First-principles data

1T-VTe2 [P-3m1] by r2SCAN -> density of states within about 0.2 eV of the Fermi level 0.647 states/eV per atom, mean Fermi velocity 2.182 10⁵ m/s, spin polarisation near the Fermi level 73.72 %, largest spin moment on one atom 1.592 μB
intermetallic AgCuAl3 [#8], +0.8% [100] uniaxial strain by EAM (force field) (remark: doubtful: it relaxed to a cell whose proportions differ from the given one's by over 8%) -> volume 15.9 Å³ per atom
CrMoC2 (chromium molybdenum carbide) [#166], (0001)-plane biaxial strain: -1% by rSCAN -> volume 9.6 Å³ per atom
WC-type vanadium nitride by r2SCAN (remark: doubtful) -> density of states within about 0.2 eV of the Fermi level 0.122 states/eV per atom
intermetallic Pt3IrAl4 [#146], +1% [0001] uniaxial strain by PBEsol -> density of states within about 0.2 eV of the Fermi level 0.462 states/eV per atom, energy relative to the unstrained cell 0.892 meV/atom, uniaxial stress, positive in tension 1.925 GPa
MoB2 [P63/mmc] by MACE-MPA-0 (machine-learned potential) -> formation energy -0.37 eV per atom; vs observed: MoB2 (hexagonal, P6/mmm): formation enthalpy = -96.3 kJ/mol (298 K)
La2FeTiO6 (lanthanum iron titanium oxide) [#123] by PBE -> mean distance from the Ti site to its 6 nearest neighbours 1.943 Å
VTaO4 (vanadium tantalum oxide) [#65], (100)-plane biaxial strain: +1% by PBE -> volume 11.5 Å³ per atom
zinc silicon nitride [#166], (0001)-plane biaxial strain: -1% by PBEsol -> volume 8.4 Å³ per atom
2H-tungsten diselenide by B3PW91 -> computed band gap 1.92 eV; vs observed: band gap = 1.16 eV (single crystal, indirect, photocurrent spectroscopy)
Ag2ClI [#38] by rev-vdW-DF2 -> formation energy -0.40 eV per atom
ZnGaS2Cl [#10] by MACE-MPA-0 (machine-learned potential) (remark: without LO-TO splitting) -> highest zone-center phonon 365 cm⁻¹
Ga3Al2As3Sb2 [#119] by PBE -> lattice constant a 4.204 Å, lattice constant c 29.62 Å, density 4.640 g/cm³, mean distance to the nearest neighbour 2.547 Å, shortest distance from Sb to its first shell of neighbours 2.645 Å, longest distance from Sb to its first shell of neighbours 2.651 Å
Cu7Al2Ga2 [P-6m2], +3% uniaxial strain along [1-100] by PBE -> volume 13.9 Å³ per atom
ZrSi5C6 [#156] by GFN1-xTB (tight binding) -> electron effective mass 2.39 electron masses
CuMnO2 [C2/m], +1.5% uniaxial strain along [010] by PBEsol -> longest distance from O to its first shell of neighbours 1.940 Å